First-principles data

## amorphous SiO2 with 4.1 OH per nm², reaction O-H* + Hf(NMe2)4 → O-Hf(NMe2)3* + HNMe2 (Hf(NMe2)4 = tetrakis(dimethylamido)hafnium) at a full inhibitor layer of dichlorodimethylsilane (bound by SiMe2Cl2 + H* → SiC2H6Cl* + HCl; 2.8 per nm²), less one molecule per cell,, 1.45 nm² cell
rev-vdW-DF2//r²SCAN+rVV10 results
remark: not checked against measurements; from a constrained structure, not a true saddle; one patch of a glass that a learned potential made; the slab has a lower form
transition-state energy relative to the separated reactants: -0.51 eV
barrier height measured from the adsorbed state: 0.20 eV